Calculated properties

KAg₃SnSe₄ (space group P-43m) was studied in r2SCAN meta-GGA, where its cell volume per atom equals 32.2 A^3/atom.

Within TASK, YMoN3 (space group P21/m) is found to have a conduction-band effective mass of 0.78 m_0.

Within PET-OMat-S (machine-learned potential), MgHg₂S₃ (space group Imm2) (remark: without LO-TO splitting) is found to have a highest-frequency Γ mode without LO–TO splitting of 328 cm^-1.

zirconium disilicide (ZrSi₂) (space group Cmcm) (biaxially strained by -3% in the (001) plane) was studied in HSE06 hybrid DFT, where its lowest zone-center optical phonon frequency (negative if imaginary) equals 159.8 cm^-1.

Sn₂ZrF₈ (space group C2/m) (biaxially strained by +1.2% in the (001) plane) was studied in DD-RSH-CAM, where its calculated lowest direct bandgap equals 6.996 eV.

Ni5Al3 (space group Cmmm) (+2% biaxial strain in the (100) plane) was studied in HSE06 hybrid DFT, where its cell volume per atom equals 11.5 A^3/atom.

Within mBEEF, Nb₆CN₅ (space group P-3m1) is found to have a density of electronic states g(E) within roughly 0.4 eV on either side of the Fermi level of 0.410 states/eV per atom.

Within r2SCAN meta-GGA, Sc₂GeSi₂ (space group P4/mbm) is found to have a heat of formation of -0.60 eV per atom.

FrMgI₃ (space group P6₃/mmc) was studied in HSE06 hybrid DFT, where its cell volume per atom equals 43.5 A^3/atom.

Within HSE06+D3(BJ), N₂S₃O (space group Cc) (at 4 gigapascals) is found to have a lowest zone-center optical phonon frequency (negative if imaginary) of 84.63 cm^-1.

Within r2SCAN meta-GGA, MgSc₃N (space group Pm-3m) is found to have a heat of formation of -0.93 eV per atom.

Within HSE06 hybrid DFT, SrCaI₄ (space group Cmmm) is found to have a calculated E_gap of 4.75 eV.

Within GW (G₀W₀@r2SCAN), CsBiSTe (space group R3m) is found to have a calculated lowest direct bandgap of 2.233 eV.

Within HSE06 hybrid DFT, LaRuBN (space group P4/nmm) is found to have a calculated E_gap of 0.00 eV.

Hg₃Zn₄S₇ (space group I-4m2) was studied in DFT-LDA, where its heat of formation equals -0.61 eV per atom.

Within HSE06 hybrid DFT, Ga2NAs (space group P3m1) (+1.5% biaxial strain in the (11-20) plane) is found to have an E(ε) − E(0) of 3.671 meV/atom and an average in-plane stress (σ_xx + σ_yy)/2 (tensile > 0) of 2.732 GPa.